Simulation summary

When the Hf(Zr) defect (site 1 of 2) in MgZr6Sn (P-6m2) (1 out of 18) is calculated with r²SCAN, the substitution energy is 0.17 eV.
We ran r2SCAN+SOC on the Pd(Ru) defect in Ru2B3 (P6_3/mmc) (1 out of 16) (remark: doubtful: it includes the strain energy of another functional's geometry) and found that its substitution energy is 2.10 eV.
When the Li(Au) defect in Ta2AuAl (Immm) (1 out of 9) is calculated with r²SCAN, the substitution energy is 1.72 eV.
When Te substituting for I in Na2ScO6I (R-3) (1 in 4) is calculated with r²SCAN, the substitution energy is -1.39 eV.
When the As(S) defect (5-fold site) in LaAuS2 (Pbcm) (1 out of 16) is calculated with optB88-vdW (remark: doubtful: it includes the strain energy of another functional's geometry), the substitution energy is 2.71 eV.
We ran GGA-PBEsol on Sn substituting for As in Pt5GaAs (P4/mmm) (1 in 4) and found that its substitution energy is 0.10 eV.
When the Sb(S) defect (site 3 of 3) in WMoS3Se (Pmc2_1) (1 out of 12) is calculated with HSE06+D3(BJ) (remark: doubtful: it includes the strain energy of another functional's geometry), the substitution energy is 2.93 eV.
When the B(N) defect in Sr3MnN3 (P6_3/m) (1 out of 12) is calculated with GGA-PBEsol, the substitution energy is 2.98 eV.